First-principles data

At the PBEsol level, Ni2ZrGe2 (100) (P4/nmm, #129) (5.7 Å film) shows an electron work function of 4.36 eV.
At the WC level, MgCoO3 (10-11) (R-3, #148) (8.1 Å film) shows an electron work function of 4.49 eV.